Computed values

When SnNiGe2O7 [P1] is calculated with r2SCAN+U, the ρ_calc is 5.48 g/cm³ and the E_hull (compound itself excluded from the hull) is 60 meV per atom.
When Ga8Au5Cs [Cmmm] is calculated with r2SCAN+rVV10, the ρ_calc is 9.38 g/cm³, the E_hull (compound itself excluded from the hull) is 38 meV per atom, the cohesive energy Ec is 3.37 eV atom⁻¹ and the DOS(EF) is 0.30 per eV per atom.
When GeSiB38As38 [P3] is calculated with HSE06, the ρ_calc is 5.20 g/cm³ and the E_hull (compound itself excluded from the hull) is 39 meV per atom.
We ran HSE06 on Nb2Zr3N6 [P63/mmc] and found that its ρ_calc is 6.93 g/cm³ and its E_hull (compound itself excluded from the hull) is 71 meV per atom.
We ran r2SCAN+rVV10 on GaVO2(OH)2 [C2/m] and found that its ρ_calc is 4.35 g/cm³, its E_hull (compound itself excluded from the hull) is 35 meV per atom and its cohesive energy Ec is 4.92 eV atom⁻¹.
We ran r2SCAN+rVV10 on BeCsBr3 [R3m] and found that its ρ_calc is 3.87 g/cm³, its E_hull (compound itself excluded from the hull) is 38 meV per atom and its cohesive energy Ec is 3.36 eV atom⁻¹.
As measured, VF4 (P21/m) has a density of 3.15 g/cm³. We ran r2SCAN+U+rVV10 on VF4 [Pmna] and found that its ρ_calc is 3.48 g/cm³ and its E_hull (compound itself excluded from the hull) is 11 meV per atom.
When SiC (phase not stated) is measured, the density is 3.16 g/cm³ and the cohesive energy is 1230 kJ/mol (enthalpy of atomization). We ran r2SCAN on SiC [Pmn21] and found that its ρ_calc is 3.18 g/cm³, its E_hull (compound itself excluded from the hull) is 39 meV per atom and its cohesive energy Ec is 6.40 eV atom⁻¹.
We ran r2SCAN on hexagonal GaYO3 [P63cm] and found that its ρ_calc is 5.58 g/cm³, its E_hull (compound itself excluded from the hull) is 38 meV per atom and its cohesive energy Ec is 6.09 eV atom⁻¹.
As measured, ZrO2 (phase not stated) has a density of 6 g/cm³ (commercial gauge block ceramic) and a cohesive energy of 7.573 eV per atom (heats of formation). We ran r2SCAN+rVV10 on rutile-type ZrO2 [P42/mnm] and found that its ρ_calc is 5.33 g/cm³, its E_hull (compound itself excluded from the hull) is 74 meV per atom and its cohesive energy Ec is 7.62 eV atom⁻¹.
We ran r2SCAN on RuNiLaP2 [I-4m2] and found that its ρ_calc is 7.00 g/cm³, its E_hull (compound itself excluded from the hull) is 67 meV per atom, its cohesive energy Ec is 5.38 eV atom⁻¹ and its DOS(EF) is 0.67 per eV per atom.
When NaGaTe2 [Pna21] is calculated with r2SCAN, the ρ_calc is 4.21 g/cm³, the E_hull (compound itself excluded from the hull) is 16 meV per atom and the cohesive energy Ec is 2.82 eV atom⁻¹.
We ran r2SCAN on MnSi3P5 [P1] and found that its ρ_calc is 3.43 g/cm³ and its E_hull (compound itself excluded from the hull) is 61 meV per atom.
In experiments on Na2Si2O5 (P21/c), the density is 2.57 g/cm³ (low-temperature form). When Na2Si2O5 [P21/c] is calculated with r2SCAN, the ρ_calc is 2.60 g/cm³, the E_hull (compound itself excluded from the hull) is -11 meV per atom and the cohesive energy Ec is 5.58 eV atom⁻¹.
When BaHfSe3 [P63/mmc] is calculated with r2SCAN+U, the ρ_calc is 6.37 g/cm³ and the E_hull (compound itself excluded from the hull) is 70 meV per atom.
When Cd3HgS4 [P-43m] is calculated with r2SCAN+rVV10, the ρ_calc is 5.50 g/cm³, the E_hull (compound itself excluded from the hull) is 15 meV per atom and the cohesive energy Ec is 2.75 eV atom⁻¹.
We ran r2SCAN on Si7N9 [P21/m] and found that its ρ_calc is 2.94 g/cm³, its E_hull (compound itself excluded from the hull) is 76 meV per atom and its cohesive energy Ec is 5.92 eV atom⁻¹.
We ran r2SCAN+U on WBa3O6 [P21/c] and found that its ρ_calc is 7.04 g/cm³ and its E_hull (compound itself excluded from the hull) is -27 meV per atom.
When GaHg2CuS4 [I-4] is calculated with r2SCAN, the ρ_calc is 6.26 g/cm³, the E_hull (compound itself excluded from the hull) is 17 meV per atom and the cohesive energy Ec is 2.89 eV atom⁻¹.
When InMgKS3 [Cmcm] is calculated with vdW-DF3-opt2, the ρ_calc is 3.08 g/cm³ and the E_hull (compound itself excluded from the hull) is 96 meV per atom.
We ran r2SCAN on Al2ScLuO6 [P21/m] and found that its ρ_calc is 6.39 g/cm³, its E_hull (compound itself excluded from the hull) is 30 meV per atom and its cohesive energy Ec is 6.84 eV atom⁻¹.
We ran r2SCAN on Ti8ZrCa7N16 [P4mm] and found that its ρ_calc is 3.84 g/cm³, its E_hull (compound itself excluded from the hull) is 93 meV per atom, its cohesive energy Ec is 5.80 eV atom⁻¹ and its DOS(EF) is 0.36 per eV per atom.
We ran r2SCAN+rVV10 on Hf3Sr4O10 [I4/mmm] and found that its ρ_calc is 7.11 g/cm³, its E_hull (compound itself excluded from the hull) is 33 meV per atom and its cohesive energy Ec is 6.92 eV atom⁻¹.
When Be2Ir [Cmcm] is calculated with r2SCAN+rVV10, the ρ_calc is 11.64 g/cm³, the E_hull (compound itself excluded from the hull) is -58 meV per atom, the cohesive energy Ec is 5.71 eV atom⁻¹ and the DOS(EF) is 0.18 per eV per atom.
When Rb2WO2F4 [P-1] is calculated with r2SCAN, the ρ_calc is 5.09 g/cm³, the E_hull (compound itself excluded from the hull) is -69 meV per atom and the cohesive energy Ec is 4.97 eV atom⁻¹.
We ran r2SCAN+rVV10 on Pb2Zr5Te [Cmcm] and found that its ρ_calc is 9.03 g/cm³, its E_hull (compound itself excluded from the hull) is 29 meV per atom, its cohesive energy Ec is 5.32 eV atom⁻¹ and its DOS(EF) is 0.54 per eV per atom.
We ran r2SCAN on Al2Zn2Nd [I4/mmm] and found that its ρ_calc is 5.76 g/cm³, its E_hull (compound itself excluded from the hull) is -49 meV per atom and its DOS(EF) is 0.27 per eV per atom.
When Ir4TbB4 [P42/n] is calculated with r2SCAN+rVV10, the ρ_calc is 14.18 g/cm³, the E_hull (compound itself excluded from the hull) is -25 meV per atom and the DOS(EF) is 0.24 per eV per atom.
In experiments on MoSi2 (tetragonal, I4/mmm), the density is 6.24 g/cm³ (theoretical density). When MoSi2 [Cccm] is calculated with r2SCAN, the ρ_calc is 6.32 g/cm³, the E_hull (compound itself excluded from the hull) is 26 meV per atom and the cohesive energy Ec is 5.43 eV atom⁻¹.
We ran r2SCAN on TaYB4 [P6/mmm] and found that its ρ_calc is 8.39 g/cm³, its cohesive energy Ec is 6.93 eV atom⁻¹ and its DOS(EF) is 0.148 per eV per atom.
When IrCoY2H12 [R-3m] is calculated with r2SCAN, the ρ_calc is 5.83 g/cm³, the E_hull (compound itself excluded from the hull) is 3 meV per atom and the cohesive energy Ec is 3.47 eV atom⁻¹.
We ran r2SCAN+rVV10 on CoNa9Ge6O18 [R3c] and found that its ρ_calc is 4.04 g/cm³, its E_hull (compound itself excluded from the hull) is 43 meV per atom and its cohesive energy Ec is 4.56 eV atom⁻¹.